First-principles data

Q: What does PBEsol give for Fe7Co4Ni3 [P4/mmm] (at 4 GPa)?
A: The total magnetic moment per atom is 2.0 μB/atom.